Simulation summary

compound & case & method & remark & initial-state Ga 2p binding-energy shift from the perfect crystal (one atom 3.4 Å from the defect's centre, the higher in value of 2 sorts there) [eV] \\
\hline
monoclinic gallium oxide & complex formed by a S-on-O substitution and a vacant O site, charge +2, on the O site with 4 Ga at 1.87 to 2.07 Å and the O site with 3 Ga at 1.84 to 1.94 Å & r²SCAN & such values missed their lab check, which had only other elements & 1.07 \\